- bare RuO2(110), etch step CCl4(g) → CCl3 (on 1 Ru) + Cl (on 1 Ru), where the CCl3 is held only through its Cl, with no bond from its C to the surface (CCl4 breaking its C-Cl bond), 1.18 nm² cell: r2SCAN+rVV10 (remark: r2SCAN+rVV10's magnetism here may be an artefact) chlorine-carbon distance in the transition-state geometry, for the bond that breaks 2.42 angstrom, ω_imag at the TS, lower bound on its absolute value 113 cm^-1